Q: What does r²SCAN+SOC give for the (100) surface of Cu8Ge (space group I4/mmm, tetragonal) (film thickness 15.3 Å)?
A: The N(E) within ~0.2 eV of EF is 0.269 states/eV per atom.

Q: What does optB88-vdW give for a (110) film of IrPtGe4 (about 8 Å thick, with Co for the outermost Ir)?
A: The N(E) within ~0.2 eV of EF is 0.562 states/eV per atom.

Q: What does EV93 give for In2AuPt2La3Mg (space group Amm2, orthorhombic)?
A: The N(E) within ~0.2 eV of EF is 0.702 states/eV per atom.

Task: estimate the PBEsol result for the (110) surface of DyPd2Sn (space group Fm-3m) (9.5 Å film).
Answer: N(E) within ~0.2 eV of EF 2.222 states/eV per atom and highest spin magnetic moment among all atomic sites 4.685 Bohr magnetons

Q: What does HSE06 give for the (11-20) surface of Ba2CaAu (space group R3m) (8.9 Å film)?
A: The N(E) within ~0.2 eV of EF is 0.977 states/eV per atom.

Q: What does r2SCAN give for the (11-20) surface of Y2SiSe (space group R-3m, rhombohedral) (film thickness 8.1 Å)?
A: The N(E) within ~0.2 eV of EF is 0.314 states/eV per atom.

Q: What does PBEsol give for the (010) surface of CuAu8Ge2 (space group C2/m, monoclinic) (film thickness 16.0 Å)?
A: The N(E) within ~0.2 eV of EF is 0.303 states/eV per atom.

Q: What does HISS give for the (001) surface of Mn2Ni4Zn3 (space group C2/m) (22.1 Å film)?
A: The N(E) within ~0.2 eV of EF is 0.274 states/eV per atom, the electron spin polarization in an energy window around EF is -19.67 % and the highest spin magnetic moment among all atomic sites is 4.160 Bohr magnetons.

Q: What does r²SCAN+SOC give for the (010) surface of Mo2C (space group Pnnm) (13.0 Å film)?
A: The N(E) within ~0.2 eV of EF is 0.620 states/eV per atom.

Task: estimate the HSE06 result for the (100) surface of CSi7 (space group C2/m, monoclinic) (film thickness 7.5 Å).
Answer: N(E) within ~0.2 eV of EF 0.280 states/eV per atom

Q: What does LDA give for Al4Ni5Sc (space group P4/mmm, tetragonal)?
A: The N(E) within ~0.2 eV of EF is 0.496 states/eV per atom.

Task: estimate the HSE06 result for the (100) surface of AlPt7Ge2 (space group I4/mmm, tetragonal) (film thickness 6.0 Å).
Answer: N(E) within ~0.2 eV of EF 0.250 states/eV per atom

Task: estimate the r2SCAN result for the (100) surface of Zr4CoNi (space group I422) (6.3 Å film).
Answer: N(E) within ~0.2 eV of EF 1.225 states/eV per atom

Q: What does rev-vdW-DF2 give for the (100) surface of CuZn2Al (space group I4/mmm) (7.5 Å film) (remark: doubtful)?
A: The N(E) within ~0.2 eV of EF is 0.430 states/eV per atom.

Task: estimate the r²SCAN+SOC result for Pt2Rh5 (space group I4/mmm, tetragonal).
Answer: N(E) within ~0.2 eV of EF 1.387 states/eV per atom

Task: estimate the HSE06 result for the (110) surface of V2Ti2ZrN5 (space group I4/mmm, tetragonal) (film thickness 6.4 Å).
Answer: N(E) within ~0.2 eV of EF 0.144 states/eV per atom and highest spin magnetic moment among all atomic sites 1.778 Bohr magnetons

Task: estimate the LDA result for the (001) surface of SnTi2 (space group I4/mmm, tetragonal) (film thickness 9.0 Å).
Answer: N(E) within ~0.2 eV of EF 2.345 states/eV per atom

Q: What does v2-sregTM give for BiAs3 (space group R-3m, rhombohedral)?
A: The N(E) within ~0.2 eV of EF is 0.128 states/eV per atom.

Q: What does r²SCAN+rVV10 give for the (100) surface of Rh2Si (space group Pnma, orthorhombic) (film thickness 5.4 Å)?
A: The N(E) within ~0.2 eV of EF is 0.686 states/eV per atom.

Q: What does r2SCAN give for the (10-11) surface of AuPt2Sr4 (space group R-3m, rhombohedral) (film thickness 8.8 Å)?
A: The N(E) within ~0.2 eV of EF is 0.702 states/eV per atom.

Task: estimate the SCAN+rVV10 result for the (110) surface of CaLi2Ge (space group Fm-3m, cubic) (film thickness 13.9 Å).
Answer: N(E) within ~0.2 eV of EF 0.077 states/eV per atom

Task: estimate the HSE06+D3(BJ) result for a free-standing 2D crystal of PtTaS2Se2 (space group Cm, monoclinic) (2L).
Answer: N(E) within ~0.2 eV of EF 0.496 states/eV per atom

Task: estimate the r2SCAN result for the (100) surface of CuUSb2 (space group P4/nmm, tetragonal) (film thickness 4.3 Å).
Answer: N(E) within ~0.2 eV of EF 0.740 states/eV per atom, electron spin polarization in an energy window around EF 22.30 % and highest spin magnetic moment among all atomic sites 2.412 Bohr magnetons

Q: What does BLYP give for the (110) surface of NiIr4Y5 (space group P4/mmm, tetragonal) (film thickness 7.1 Å)?
A: The N(E) within ~0.2 eV of EF is 0.593 states/eV per atom.